Within r2SCAN meta-GGA, Sr2La6Cu3IrO16 in C2/m is found to have an energy of formation of -2.67 eV/atom. AgSrF₄ in No. 12 was studied in r2SCAN meta-GGA, where its mean Bader charge (Ag) equals 1.25 e, its mean Bader charge (Sr) equals 1.73 e and its mean Bader charge (F) equals -0.75 e. Rh₆NiFe₃ in No. 11 was studied in r2SCAN meta-GGA, where its net moment equals 0.00 μB/atom. Ba3Sr3AuZn2 in Imm2 was studied in r2SCAN meta-GGA, where its field gradient Vzz (Zn) equals 1.68 ×10²¹ V/m², its field gradient's asymmetry (Zn) equals 0.85, its quadrupole coupling size (Zn) equals 4.96 MHz and its highest NQR line (Zn) equals 1.34 MHz. LaInAs in P4/nmm was studied in r2SCAN+rVV10, where its states at the Fermi level equals 0.30 per eV per atom. ZnCuPd₆ in No. 123 was studied in r2SCAN meta-GGA, where its states at the Fermi level per eV per atom of its element (Pd 4d) equals 1.21, its states at the Fermi level per eV per atom of its element (Cu 3d) equals 0.20 and its states at the Fermi level per eV per atom of its element (Zn 3d) equals 0.008. Within r2SCAN+rVV10, TaMn₂Se₆ in No. 12 is found to have an elastic constant (C44) of 27.6 GPa, an elastic constant (C55) of 19.1 GPa, an elastic constant (C66) of 24.0 GPa, an elastic constant (C15) of 5.7 GPa, an elastic constant (C25) of 4.5 GPa and an elastic constant (C35) of 20.4 GPa. Within r2SCAN+U shifted to the HSE06 gap, FeAgCsF₆ in No. 62 is found to have a calculated onset above band gap of 0.00 eV, an onset of direct absorption at 10 per μm of 2.52 eV, a direct absorption at 589 nm of 0.00 per μm and an efficiency of an ideal solar cell 0.5 μm thick by direct absorption of 12.6 %. Ni₆BAs₂ in No. 189 was studied in r2SCAN meta-GGA, where its resistivity times mean free path along worst axis equals 31.7 ×10⁻¹⁶ Ω m². Within r2SCAN meta-GGA, Bi2HfF11 in Ibam is found to have a mean Bader charge (Bi) of 2.49 e, a mean Bader charge (Hf) of 2.97 e and a mean Bader charge (F) of -0.72 e. InGaAlSb3 in Imm2 was studied in r2SCAN+rVV10, where its electron mass (along a) equals 0.061 m_e, its electron mass (along b) equals 0.062 m_e and its electron mass (along c) equals 0.082 m_e. Within r2SCAN shifted to the HSE06 gap, Ca₅As₃H in No. 193 is found to have a refractive index at long wavelengths of 2.89, an electronic permittivity of 8.37, a refractive index at 589 nm of 3.41, a birefringence at long wavelengths of 0.076, a birefringence at 589 nm of 0.177 and an onset of direct absorption at 1 per μm of 1.64 eV. Within r2SCAN+rVV10, SrPtAuBi2 in P21/m is found to have a volume of 26.6 Å³/atom. Within r2SCAN+rVV10, Pt₂Ba₃Sb₃ in No. 63 is found to have a states at the Fermi level per eV per atom of its element (Ba 5d) of 0.29, a states at the Fermi level per eV per atom of its element (Pt 5d) of 0.34, a states at the Fermi level per eV per atom of its element (Sb 5s) of 0.021 and a states at the Fermi level per eV per atom of its element (Sb 5p) of 0.46. Within HSE06 hybrid DFT, CaAg₂Cs₃Cl₉ in No. 164 is found to have a calculated band gap of 0.00 eV. Within r2SCAN meta-GGA, Fe₄MnTi₃ in No. 123 is found to have a states at the Fermi level per eV per atom of its element (Ti 3d) of 0.37, a states at the Fermi level per eV per atom of its element (Mn 3d) of 0.63 and a states at the Fermi level per eV per atom of its element (Fe 3d) of 0.58. Zn₂Tl₃Cl₂F₅ in No. 139 was studied in r2SCAN+rVV10 shifted to the HSE06 gap, where its refractive index at long wavelengths equals 1.97, its electronic permittivity equals 3.90, its refractive index at 589 nm equals 2.03, its birefringence at long wavelengths equals 0.036, its birefringence at 589 nm equals 0.043 and its Abbe number equals 25. Within r2SCAN+U, Co₃Na₂O₆ in No. 12 is found to have a net moment of 0.00 μB/atom. CuNi₂Sc in No. 139 was studied in r2SCAN meta-GGA, where its field gradient Vzz (Sc) equals -0.69 ×10²¹ V/m², its field gradient's asymmetry (Sc) equals 0.00, its quadrupole coupling size (Sc) equals 3.65 MHz, its highest NQR line (Sc) equals 0.781 MHz, its field gradient Vzz (Ni) equals 4.22 ×10²¹ V/m² and its field gradient's asymmetry (Ni) equals 0.00. Zn₃AuBa₂ in No. 69 was studied in r2SCAN meta-GGA, where its elastic constant (C11) equals 43.6 GPa, its elastic constant (C12) equals 26.0 GPa, its elastic constant (C13) equals 27.1 GPa, its elastic constant (C22) equals 61.1 GPa, its elastic constant (C23) equals 37.0 GPa and its elastic constant (C33) equals 61.5 GPa. C₉H₆S₂ in No. 2 was studied in r2SCAN+rVV10, where its bulk modulus equals 12 GPa. Within r2SCAN meta-GGA, AuIrZr₂ in No. 38 is found to have a plasma frequency of 3.47 eV, a rms Fermi velocity of 3.97 ×10⁵ m/s, a resistivity times mean free path of 17.5 ×10⁻¹⁶ Ω m², a lowest plasma frequency of 3.17 eV, a highest plasma frequency of 3.75 eV and a resistivity times mean free path along best axis of 14.8 ×10⁻¹⁶ Ω m². Within r2SCAN meta-GGA, Al₂CuLi₂ in No. 166 is found to have a states at the Fermi level per eV per atom of its element (Cu 3d) of 0.039 and a states at the Fermi level per eV per atom of its element (Al 3p) of 0.26. SiOF2 in Pnna was studied in r2SCAN+rVV10, where its field gradient Vzz (F) equals 10.8 ×10²¹ V/m² and its field gradient's asymmetry (F) equals 0.08.